First-principles data

| crystal | space group | case | theory | Seebeck coefficient without doping at 900 K, with scattering in proportion to the density of states [μV/K] |
|---|---|---|---|---|
| Ca2Ge | Fm-3m | temperature: 900 | scattering in proportion to the density of states in r2SCAN with spin-orbit coupling | -539 |